First-principles data

crystal	case	functional	remark	result
adsorbed CH3C(O)O on Ru(0001)	-	rev-vdW-DF2	this method missed its lab check	formation energy relative to CH4(g), H2O(g) and H2(g) 0.95 eV
an interstitial N2 molecule in amorphous InGaZnO4 (cooled at 3 K/ps)	at a site beside a void where it rests at charge 0 as an N2 molecule, with N bonded to no metal, and N bonded to no metal, Fermi level at the conduction band minimum, against N2 gas	DD-PBE0	a learned potential made the glass; not checked against measurements; without dispersion; one site in one model; includes a lasting rearrangement of the glass	formation energy at charge 0 0.87 eV
further C atom added to Mo(110) with an existing C coverage of 8.9 atoms nm⁻²	1.12 nm² cell	RPBE//rev-vdW-DF2	the same calculation in rev-vdW-DF2 missed its lab check on clean surfaces; the surface itself rearranges; the layer rearranges into a higher form than its reference, and a lower one may exist; the layer has a lower arrangement that the search missed; may include a further rebuilding of the surface	ΔE_form (ref. CH4(g) and H2(g)) 1.29 eV; coverage-induced change in adsorption energy from the clean surface (positive if weaker) 0.01 eV
flake-C10 adsorbed on Ir(111)	flake-C10: two fused rings of six bare carbon atoms	RPBE//rev-vdW-DF2	the same calculation in rev-vdW-DF2 missed its lab check	ΔE_form (ref. CH4(g) and H2(g)) 21.01 eV